First-principles data

Compound  Symmetry  Functional  RI  Refractive index anisotropy (Δn)  experiment
Cl1 Cu1  Fm-3m  r2SCAN, of the electrons alone, at long wavelengths  2.422  0.000  Cl1 Cu1 (F-43m): refractive index 1.973 (at 589 nm)
KMg4(BO3)3  P2/c  r2SCAN, of the electrons alone, at long wavelengths  1.515  0.057  -
Al1 Ca2 Na5 O16 P4  Cc  r2SCAN, of the electrons alone, at long wavelengths  1.563  0.017  -
Ga2 S3  Imm2  PBEsol, of the electrons alone  2.509  0.046  Ga2 S3 (β, monoclinic, Cc): size of the birefringence 0.0239 (single crystal)